DFT results

## Ag3Cd (space group Pnnm), +0.5% biaxial strain in the (100) plane
DFT-PBE results
mean atomic volume: 19 Å³/atom

## Bi₂Te₃, free-standing 2D crystal
HSE06@PBE results
E_vac − E_CBM: 4.3 eV

## K2PdC2 (space group P-3m1)
DFT-r2SCAN results
mean atomic volume: 24 Å³/atom

## InGaAs2 (space group P3m1)
DFT-PBEsol results
density: 5.465 g/cc
average nearest-neighbor distance ⟨dNN⟩: 2.502 angstrom
a-axis length: 4.140 angstrom
c lattice constant: 6.845 angstrom
mean bond length between the As site and its 4 nearest neighbours: 2.547 angstrom

## LiBiO₃ (space group R32, rhombohedral)
DFT-PBEsol results
mean atomic volume: 12 Å³/atom

## TaWS₂Se₂ (space group P3m1, trigonal)
PBE+D3(BJ) results
mean atomic volume: 19 Å³/atom

## Ge₂STe (space group Cm, monoclinic), uniaxially strained by +1.2% along [100]
DFT-PBE results
mean atomic volume: 25 Å³/atom

## InS (space group C2/m, monoclinic), +1% biaxial strain parallel to (001)
revPBE+D3(BJ) results
strain energy Es: 1.458 meV/atom
mean in-plane stress (negative in compression): 1.028 GPa